orthorhombic RbScGaF₇ [Amm2, No. 38] (uniaxial strain ∥ [001]: -2.4%) was studied in WC, where its calculated bandgap energy equals 4.82 eV.

monoclinic La₃Cu₂Ge₄ [C2/m, No. 12] was studied in r2SCAN meta-GGA, where its formation enthalpy equals -0.83 eV atom⁻¹.

Within r2SCAN meta-GGA, trigonal CsKTeSe [P3m1, No. 156] (uniaxial strain ∥ [112̄0]: +2.4%) is found to have a calculated direct band gap of 1.196 eV.

Within DFT-LDA, orthorhombic MgZn₃Se₂Te₂ [Cmmm, No. 65] is found to have a cell volume per atom of 20.6 A^3/atom.

monoclinic LiBiO₂ [P2₁/m, No. 11] was studied in rev-vdW-DF2 (remark: without LO-TO splitting), where its highest phonon wavenumber at q = 0 (without LO–TO splitting) equals 633 cm⁻¹.

monoclinic Ca₅MgTe₅S [Cm, No. 8] (biaxially strained by -0.75% in the (100) plane) was studied in r2SCAN meta-GGA, where its mh* (harmonic average over directions) equals 0.426 m_0, its strain energy equals 0.909 meV atom⁻¹ and its average in-plane normal stress (+ tensile, − compressive) equals -0.615 GPa.

Within r2SCAN+rVV10, Ga6SeTe8 [P3m1] is found to have a density of states within about 0.4 eV of the Fermi energy of 0.395 states/eV per atom.

Sr5Ag [P4/mmm] (+2% biaxial strain in the (100) plane, other dimensions held) was studied in GGA-PBEsol (remark: doubtful), where its strain energy equals 4.769 meV atom⁻¹.

Within HSE06 hybrid DFT, CuOF [C2/m] (on the lattice of AgOF) is found to have a maximum atom-resolved spin moment of 0.467 μ_B.

Within r2SCAN meta-GGA, rhombohedral ordered SnS₀.₂Te₀.₈ [R3m, No. 160] (remark: doubtful) is found to have a mh* (harmonic average over directions) of 0.099 m_0.

Within GGA-PBEsol, cubic MgCoIrSn [F4̄3m, No. 216] (biaxially strained by +1.5% in the (110) plane) (remark: doubtful: the differences between the cells may be largely numerical noise or rounding) is found to have a magnetocrystalline anisotropy per atom (positive favours an easy axis over an easy plane) of 0.003 meV atom⁻¹ and a Ku of 0.029 MJ/m³.

Within GGA-PBEsol, orthorhombic In₂W₃O₁₂ (biaxially strained by -1.5% in the (001) plane) (remark: without LO-TO splitting) is found to have a highest phonon wavenumber at q = 0 (without LO–TO splitting) of 1016 cm⁻¹.

NbW2Mo8 [C2/m] (-2.4% biaxial strain in the (010) plane) was studied in SevenNet-0 (machine-learned potential), where its cell volume per atom equals 16.0 A^3/atom.

Au8Ba2Bi3As [Pm] was studied in GGA-PBEsol, where its density of states within about 0.4 eV of the Fermi energy equals 0.315 states/eV per atom.

Within GGA-PBEsol, Sr2NiAg [P63/mmc] (on the lattice of Sr2NiCu) is found to have an elastic constant C33 of 44.53 GPa, an elastic constant C44 of 5.05 GPa, an isotropic Poisson ratio (VRH) of 0.389, a vL (polycrystal) of 3.277 km/s, a polycrystalline transverse sound velocity of 1.397 km/s and a Debye characteristic temperature from elastic data of 153.3 K.

rhombohedral ordered Ga₀.₆₂₅Al₀.₃₇₅As [R3m, No. 160] (+1% strain along [112̄0], no Poisson relaxation) was studied in GGA-PBEsol, where its calculated bandgap energy equals 0.61 eV.

Cd2Zn2Se3Te [P3m1] was studied in r2SCAN meta-GGA, where its calculated density equals 5.491 g/cm^3, its mean distance to the closest neighbouring atom equals 2.566 Å, its cell length a equals 4.226 Å, its c equals 14.08 Å and its mean Zn-site bond distance (CN = 4) equals 2.545 Å.

Hf3Ti2Se9Te [P3m1] (at 4.5 GPa) was studied in rev-vdW-DF2, where its cell volume per atom equals 21.8 A^3/atom.

3R-NbS₂ [R3m, No. 160] was studied in PBEsol+DMFT, where its maximum long-time d-shell magnetic moment in the paramagnetic phase equals 0.259 μ_B, its maximum short-time (τ = 0) d-shell moment equals 1.690 μ_B and its quasiparticle mass renormalisation equals 1.181.

KAuH3 [I4/mmm] was studied in r2SCAN meta-GGA, where its mh* (harmonic average over directions) equals 0.270 m_0, its modulus of rigidity (Hill average) equals 13.08 GPa, its E_Hill equals 31.83 GPa, its elastic constant C11 equals 33.37 GPa and its elastic constant C12 equals 10.69 GPa.

Within r2SCAN meta-GGA, hexagonal Ti₂GaN [P6₃/mmc, No. 194] (uniaxial strain ∥ [11̄00]: +1.6%) is found to have a cell volume per atom of 13.0 A^3/atom.

Within PET-MAD-S 1.6 (machine-learned potential), Cs2CAs2 [I4/mmm] (remark: without LO-TO splitting) is found to have a highest phonon wavenumber at q = 0 (without LO–TO splitting) of 1088 cm⁻¹.

trigonal Sn₂TeS₆ [P3̄1m, No. 162] was studied in MACE-MPA-0+D3(BJ) (machine-learned potential), where its K0 equals 37 GPa.

Y3Ru2Zn4 [C2/m] (+2% biaxial strain in the (001) plane) was studied in HSE06 hybrid DFT, where its cell volume per atom equals 19.9 A^3/atom.